Computed values

β-Si3N4 in P63/m, Mg on Si's site next to Si on N's site, charge +3, on the N site with 3 Si at 1.73 to 1.74 Å, atom: N with 4 Si at 1.84 to 1.90 Å, 4.5 Å from the defect; PBEsol ΔSCF on r²SCAN geometries (remark: such values missed their lab check); core-level N 1s binding-energy shift (relative to the same site in the perfect crystal) 2.69 eV; core-level N 1s binding-energy shift (relative to the mean over N's sites in the perfect crystal) 2.79 eV
bare Pd(111), N atom (bonded to 2 C, and to Pd of the surface) of intact adsorbed pyridine, coverage 0.95 per nm²; PBEsol ΔSCF on r²SCAN+rVV10 geometries (remark: not checked against measurements); core-level N 1s binding-energy shift (relative to N bonded to 2 C in gaseous pyridine, after adding the adsorbate-free surface's work function) -1.32 eV
amorphous HfO2 layer between (001)-oriented TiN electrodes, N atom (bonded to 6 Ti at 2.06 to 2.13 Å; 3.5 Å from the defect's centre; 2.1 Å into the electrode from the electrode's outer plane) at interstitial H (3.2 Å into the electrode from the electrode's outer plane) in a stack; LAK ΔSCF on r²SCAN geometries (remark: atoms' shifts narrowly missed their lab check; one small model of the interface; the stack has a lower, rebuilt form); core-level N 1s binding-energy shift (relative to the same atom without the defect) -0.07 eV
wurtzite GaN in P63mc, Re on Ga's site, charge +4, atom: N with 1 Re at 1.83 Å and 3 Ga at 2.14 Å, 1.8 Å from the defect; r²SCAN ΔSCF (remark: such values missed their lab check; less sure, as charge may have moved towards the hole); core-level N 1s binding-energy shift (relative to the perfect crystal) 2.86 eV; final-state (screening) part of the N 1s shift (relative to the perfect crystal) -0.45 eV
pseudomorphic Al0.25Ga0.75N on GaN(0001), N atom (bonded to 3 Ga at 1.87 to 2.00 Å and 1 Al at 1.94 Å; 3.2 Å from the defect's centre; 1.0 Å into the Al0.25Ga0.75N from the interface at the Ga face (0001) of GaN) at an N vacancy (charge +3; 1.6 Å into the GaN from the interface at the Ga face (0001) of GaN) in a stack; HSE06 ΔSCF (remark: atoms' shifts narrowly missed their lab check; one small model of the interface; the alloy is an ordered stand-in); core-level N 1s binding-energy shift (relative to the same atom without the defect) 1.40 eV
clean (-111) face of HfO2 in the monoclinic phase, N atom (in C2H6N; bonded to 2 C, and to Hf of the surface) of the adsorbed product of the step Zr(NMe2)4 → Zr(NMe2)3* + NMe2*, coverage 0.76 per nm²; r²SCAN ΔSCF on r²SCAN+rVV10 geometries (remark: not checked against measurements; the product may have lower forms); core-level N 1s binding-energy shift (relative to N bonded to 2 C and Zr in gaseous Zr(NMe2)4) -0.76 eV; initial-state part of the N 1s shift (relative to N bonded to 2 C and Zr in gaseous Zr(NMe2)4) 0.24 eV; final-state (screening) part of the N 1s shift (relative to N bonded to 2 C and Zr in gaseous Zr(NMe2)4) -1.00 eV
α-cristobalite SiO2(101) slab with single (Q3) silanols at a coverage of 4.9 nm⁻², N atom (in C11H24N3Zr; bonded to H, 2 C and Zr; donating an H bond to O) of reacted ZrCp(NMe2)3 (turned into C11H24N3Zr (with H from the slab, on O)), coverage 0.61 per nm²; r²SCAN ΔSCF on r²SCAN+rVV10 geometries (remark: not checked against measurements; other products may be lower); core-level N 1s binding-energy shift (relative to N bonded to 2 C and Zr in gaseous ZrCp(NMe2)3, a mean over 3 such atoms) 2.57 eV; initial-state part of the N 1s shift (relative to N bonded to 2 C and Zr in gaseous ZrCp(NMe2)3, a mean over 3 such atoms) 2.46 eV; final-state (screening) part of the N 1s shift (relative to N bonded to 2 C and Zr in gaseous ZrCp(NMe2)3, a mean over 3 such atoms) 0.11 eV
Al2O3/GaN(0001) stack, N atom (bonded to 3 Ga at 1.84 to 1.85 Å; 2.1 Å from the defect's centre; 6.2 Å into the GaN from the interface at the N face (000-1) of GaN) at a Ga vacancy (charge -3; 6.1 Å into the GaN from the interface at the Ga face (0001) of GaN) in a stack; HSE06 ΔSCF (remark: atoms' shifts narrowly missed their lab check; one small model of the interface; the glass has partly ordered); core-level N 1s binding-energy shift (relative to the mean line inside the GaN without the defect) -2.61 eV
(100)-oriented Si0.5Ge0.5 with a bare surface (tilted dimers, p(2×2) superstructure), N atom (bonded to 2 C and Hf, and to Si of the surface; one of 2 alike) of intact adsorbed Hf(NMe2)4, coverage 0.82 per nm²; HSE06 ΔSCF on r²SCAN+rVV10 geometries (remark: not checked against measurements; one random arrangement of the alloy; a bond of the surface opens); core-level N 1s binding-energy shift (relative to N bonded to 2 C and Hf in gaseous Hf(NMe2)4) 1.29 eV
clean AlN(10-10), N atom (in C6H18N3Ti; bonded to 2 C and Ti) of the adsorbed product of the step Ti(NMe2)4 → Ti(NMe2)3* + NMe2*, coverage 1.08 per nm²; r²SCAN ΔSCF on r²SCAN+rVV10 geometries (remark: not checked against measurements; the product may have lower forms); core-level N 1s binding-energy shift (relative to N bonded to 2 C and Ti in gaseous Ti(NMe2)4) 0.12 eV; initial-state part of the N 1s shift (relative to N bonded to 2 C and Ti in gaseous Ti(NMe2)4) 1.40 eV; final-state (screening) part of the N 1s shift (relative to N bonded to 2 C and Ti in gaseous Ti(NMe2)4) -1.28 eV
Ru(0001), with a quarter layer of O in hcp hollows (2×2), N atom (bonded to H, and to 3 Ru of the surface) of intact adsorbed NH, coverage 0.99 per nm²; r²SCAN ΔSCF on r²SCAN+rVV10 geometries (remark: not checked against measurements); core-level N 1s binding-energy shift (relative to N bonded to 3 H in gaseous NH3, after adding the adsorbate-free surface's work function) -2.90 eV; initial-state part of the N 1s shift (relative to N bonded to 3 H in gaseous NH3, after adding the adsorbate-free surface's work function) 2.56 eV; final-state (screening) part of the N 1s shift (relative to N bonded to 3 H in gaseous NH3, after adding the adsorbate-free surface's work function) -5.46 eV
clean RuAl(110), N atom (in C11H22HfN3; bonded to 2 C and Hf, and to Ru of the surface) of reacted HfCp(NMe2)3 (split into C11H22HfN3 (on Al and Ru) and H (on Ru)), coverage 1.00 per nm²; PBEsol ΔSCF on r²SCAN+rVV10 geometries (remark: not checked against measurements; other products may be lower); core-level N 1s binding-energy shift (relative to N bonded to 2 C and Hf in gaseous HfCp(NMe2)3, a mean over 3 such atoms, after adding the adsorbate-free surface's work function) 0.18 eV